PW91 predicts that Ga2Al2AsP3 [Fmm2] has an energy of mixing ΔE_mix (reference states: GaAlAs2 and GaAlP2, both in space group P-4m2) of 4.074 meV/atom.